Y2OsAgC (space group P4/mmm) | PBEsol (remark: without LO-TO splitting) | ω_max(Γ): 813 1/cm
Ca₂N₂S (space group C2/c) | SevenNet-l3i5 (machine-learned potential) | Hill shear modulus: 25.82 GPa | E_VRH: 67.98 GPa | polycrystalline Poisson's ratio ν (Hill average): 0.317 | speed of sound (longitudinal, polycrystalline): 6.024 km s⁻¹ | speed of sound (shear waves, polycrystal): 3.121 km s⁻¹ | Debye temperature derived from elastic moduli: 400.1 K
Zn₂SrO₃ (space group Immm) | PBEsol (remark: without LO-TO splitting) | ω_max(Γ): 580 1/cm
Sc₂SSe₂ (space group Immm) | mTASK | harmonic mean of the directional hole effective masses: 0.386 m₀
Cu₂NiMo (space group P4mm) | MS-B86bl (remark: doubtful: the average over energy may be far from the value at the Fermi level itself, and can even change the other way) | near-Fermi-level density of states (DOS, window half-width ≈ 0.2 eV): 0.674 states/eV per atom
AlMo₂WC₂ (space group P6₃/mmc) | PBEsol | C33: 380.4 GPa | C44: 113.0 GPa | polycrystalline Poisson's ratio ν (Hill average): 0.294 | speed of sound (longitudinal, polycrystalline): 6.383 km s⁻¹ | speed of sound (shear waves, polycrystal): 3.448 km s⁻¹ | Debye temperature derived from elastic moduli: 496.6 K
IrCrTa₂ (space group P4/mmm), -3.6% equibiaxial strain in (001) | PBEsol | volume: 14.8 Å3/atom
ScLuO₂ (space group R3̄m) | r2SCAN50 | volume: 15.9 Å3/atom